| Formula | System | Method | Remark | Electron binding energy of occupied level 18, numbered downward from the highest with degenerate levels taken together [eV] | Electron binding energy of occupied level 19, numbered downward from the highest with degenerate levels taken together [eV] | Electron binding energy of occupied level 20, numbered downward from the highest with degenerate levels taken together [eV] |
|---|---|---|---|---|---|---|
| gaseous Si(OtBu)2 | name: bis(tert-butoxo)silicon | G0W0@ωB97X-D3(BJ)//ωB97X-D3(BJ) | not checked against measurements | 22.5 | 25.1 | 30.7 |